compound; symmetry; method; result
BeGeN2; I-42d; r²SCAN; "rate of change of the band gap with pressure -1.2 meV/GPa; theoretical band gap volume deformation potential 0.25 eV; theoretical change in the smallest direct energy gap per unit volumetric strain 0.18 eV; hydrostatic bulk modulus 209 GPa"
AgB2O4; I-42d, #122; r²SCAN; E_form -1.90 eV per atom